- Nd3BaN (Pm-3m): HSE06 hybrid DFT DOS within ~0.2 eV of E_F 0.722 states/eV per atom, spin polarization P close to the Fermi level 4.25 %, largest atomic spin magnetic moment 3.061 μB
- TiPdRhGa (I-4m2): SOGGA DOS within ~0.2 eV of E_F 0.490 states/eV per atom, average Fermi velocity 2.261 10⁵ m/s
- Mg2YAu2 (I4/mmm): LAK DOS within ~0.2 eV of E_F 0.501 states/eV per atom
- MgIrZn (Amm2): HSE06 hybrid DFT DOS within ~0.2 eV of E_F 0.208 states/eV per atom